DFT results

Sr₂MgBiO₆ (Fm3̄m, no. 225) | DFT (LDA) | mean density of states in a window of roughly ±0.2 eV centred on EF: 0.565 states/eV per atom | G_Hill: 57.90 GPa | Young's modulus (Voigt–Reuss–Hill average): 151.0 GPa | second-order elastic constant C11: 251.8 GPa | second-order elastic constant C12: 66.25 GPa | second-order elastic constant C44: 41.82 GPa
Na₄MnN₂S (P4/mmm, no. 123) | DFT (r2SCAN) | mean density of states in a window of roughly ±0.2 eV centred on EF: 0.244 states/eV per atom
Ge₂Au₂Te₅ (P3̄m1, no. 164) | DFT (PBE) (remark: doubtful) | mean density of states in a window of roughly ±0.2 eV centred on EF: 0.406 states/eV per atom
corundum V₂O₃ (R3̄c, no. 167), +2.4% uniaxial strain along [0001] | r2SCAN+rVV10 (remark: doubtful) | mean density of states in a window of roughly ±0.2 eV centred on EF: 0.513 states/eV per atom | spin polarization near the Fermi level: 36.97 %
GaAlPSb (R3m, no. 160) | PBE+D3 | mean density of states in a window of roughly ±0.2 eV centred on EF: 0.036 states/eV per atom
NaTiO₂ (R3̄m, no. 166) | DFT (PBEsol) | mean density of states in a window of roughly ±0.2 eV centred on EF: 0.626 states/eV per atom | mean Fermi speed: 1.953 10⁵ m/s | spin polarization near the Fermi level: 48.69 % | largest single-site spin moment (m_max): 0.450 Bohr magnetons
V2Co3Cu3 (C2/m) | DFT (r2SCAN) | mean density of states in a window of roughly ±0.2 eV centred on EF: 0.604 states/eV per atom
ZrSnSe4, sheet | DFT (PBEsol) | mean density of states in a window of roughly ±0.2 eV centred on EF: 0.216 states/eV per atom
Co4HfZrSi4 (Cmmm), at 5 GPa | PW91 | mean density of states in a window of roughly ±0.2 eV centred on EF: 0.512 states/eV per atom
Bi₂CdO₄ (I4/mmm, no. 139), at 4 GPa | DFT (LDA) | mean density of states in a window of roughly ±0.2 eV centred on EF: 0.068 states/eV per atom
AuCuNiSn (Pmm2, no. 25) | PW91 | mean density of states in a window of roughly ±0.2 eV centred on EF: 0.422 states/eV per atom
AsTe (Fm3̄m, no. 225), +0.5% biaxial strain in the (111) plane | DFT (LDA) (remark: doubtful) | mean density of states in a window of roughly ±0.2 eV centred on EF: 0.530 states/eV per atom | mean Fermi speed: 14.84 10⁵ m/s
IrPtAl₂ (P4/mmm, no. 123) | DFT (PBEsol) | mean density of states in a window of roughly ±0.2 eV centred on EF: 0.238 states/eV per atom | mean Fermi speed: 8.643 10⁵ m/s
SrZn₂Ge₂ (I4/mmm, no. 139) | r2SCAN+rVV10 | mean density of states in a window of roughly ±0.2 eV centred on EF: 0.179 states/eV per atom
AgInSn (Cm, no. 8), +1% biaxial strain in the (010) plane | revPBE | mean density of states in a window of roughly ±0.2 eV centred on EF: 0.443 states/eV per atom
ordered VSi₁.₅Ge₀.₅ (Amm2, no. 38) | DFT (PBEsol) | mean density of states in a window of roughly ±0.2 eV centred on EF: 0.418 states/eV per atom
TaNbMo2P4 (Amm2) | AM05 | mean density of states in a window of roughly ±0.2 eV centred on EF: 0.464 states/eV per atom
HfZrNbSe₆, 2D slab | DFT (PBE) | mean density of states in a window of roughly ±0.2 eV centred on EF: 0.502 states/eV per atom
Li₅Sb (R32, no. 155), -0.8% biaxial strain in the (0001) plane | DFT (PBE) | mean density of states in a window of roughly ±0.2 eV centred on EF: 0.397 states/eV per atom | strain energy per atom: 0.517 meV atom⁻¹ | mean in-plane stress (negative in compression): -0.491 GPa
TaVSe₅ (I4mm, no. 107), at 2 GPa | DFT (PBE) | mean density of states in a window of roughly ±0.2 eV centred on EF: 0.652 states/eV per atom
ordered RuGe₀.₅Si₀.₅ (P4/mmm, no. 123), +1% biaxial strain in the (110) plane | DFT (PBEsol) | mean density of states in a window of roughly ±0.2 eV centred on EF: 0.171 states/eV per atom | strain energy per atom: 2.911 meV atom⁻¹ | mean in-plane stress (negative in compression): 3.535 GPa
NbWS₃Se (P3m1, no. 156), +2% biaxial strain in the (0001) plane | GFN1-xTB (tight binding) | mean density of states in a window of roughly ±0.2 eV centred on EF: 0.778 states/eV per atom | strain energy per atom: 7.491 meV atom⁻¹ | mean in-plane stress (negative in compression): 3.261 GPa
L11 CuPt (R-3m) | DFT (r2SCAN) | mean density of states in a window of roughly ±0.2 eV centred on EF: 0.395 states/eV per atom | mean Fermi speed: 7.909 10⁵ m/s
ScAl₂P₃ (P6̄m2, no. 187) | DFT (PBE) | mean density of states in a window of roughly ±0.2 eV centred on EF: 0.184 states/eV per atom
rock-salt TiN (Fm-3m), +3% biaxial strain in the (001) plane, other dimensions held | DFT (LDA) | mean density of states in a window of roughly ±0.2 eV centred on EF: 0.422 states/eV per atom | mean Fermi speed: 7.033 10⁵ m/s | strain energy per atom: 38.68 meV atom⁻¹ | mean in-plane stress (negative in compression): 20.58 GPa
CoZnAsBr (R3m), +1.2% biaxial strain in the (0001) plane | DFT (PBE) | mean density of states in a window of roughly ±0.2 eV centred on EF: 0.385 states/eV per atom | mean Fermi speed: 3.658 10⁵ m/s
La₆PbSn (P4/mmm, no. 123) | DFT (r2SCAN) | mean density of states in a window of roughly ±0.2 eV centred on EF: 1.327 states/eV per atom
Ca₂FeO₃Cl, 2D slab, +1% biaxial strain in its plane | DFT (r2SCAN) | mean density of states in a window of roughly ±0.2 eV centred on EF: 0.088 states/eV per atom | spin polarization near the Fermi level: -29.51 % | largest single-site spin moment (m_max): 3.960 Bohr magnetons
Ti5C2N3 (C2/m), +1% biaxial strain in the (001) plane | DFT (r2SCAN) | mean density of states in a window of roughly ±0.2 eV centred on EF: 0.340 states/eV per atom | strain energy per atom: 3.667 meV atom⁻¹ | mean in-plane stress (negative in compression): 6.153 GPa
NbSnS3Se (P3m1) | r2SCAN+rVV10 | mean density of states in a window of roughly ±0.2 eV centred on EF: 0.381 states/eV per atom
Ni₃N (P6₃22, no. 182), +2% biaxial strain in the (0001) plane | DFT (r2SCAN) | mean density of states in a window of roughly ±0.2 eV centred on EF: 0.529 states/eV per atom | strain energy per atom: 6.259 meV atom⁻¹ | mean in-plane stress (negative in compression): 5.255 GPa
CaPtCdSn (Amm2) | DFT (PBE) (remark: doubtful: the k-mesh, or the interpolation on it, may be too coarse) | mean density of states in a window of roughly ±0.2 eV centred on EF: 0.326 states/eV per atom